{"compound": "the reaction Ni(CO)4* → Ni(CO)3* + CO* on Al/Ni-terminated NiAl(110) precovered with 2.1 C2H5 per nm²", "system": "0.94 nm² cell", "method": "optB88-vdW//rev-vdW-DF2", "remark": "the same calculation in rev-vdW-DF2 missed its lab check on clean surfaces' barriers; no saddle was found on the path; it binds differently on the clean surface", "energy of the proposed path's top less that on the clean surface, both relative to the gas [eV]": -1.10}
{"compound": "SiH₄* → SiH₃* + H* on Mo(110) precovered with 1.7 (CH₃)₃CN/nm²", "system": "simulation cell of 1.75 nm² in the surface plane", "method": "rev-vdW-DF2", "remark": "this method missed its lab check on clean surfaces' barriers; no saddle was found on the path; the clean surface's value is doubtful; the clean surface's cell may differ in width", "energy of the proposed path's top less that on the clean surface, both relative to the gas [eV]": -0.13}
{"compound": "the reaction H2* → 2 H* on Ir(111) precovered with 6.8 I per nm²", "system": "1.03 nm² cell", "method": "rev-vdW-DF2", "remark": "this method missed its lab check on clean surfaces' barriers; getting through the layer probably has a higher barrier; no saddle was found on the path; the clean surface's value is doubtful; it binds differently on the clean surface", "energy of the proposed path's top less that on the clean surface, both relative to the gas [eV]": 0.16}
{"compound": "the reaction RuO2* → RuO* + O* on Ru(0001) precovered with 15.7 Si per nm²", "system": "1.02 nm² cell", "method": "rev-vdW-DF2", "remark": "this method missed its lab check on clean surfaces' barriers; the layer is metastable; the clean surface was searched harder than the layer; no saddle was found on the path", "energy of the proposed path's top less that on the clean surface, both relative to the gas [eV]": -1.43}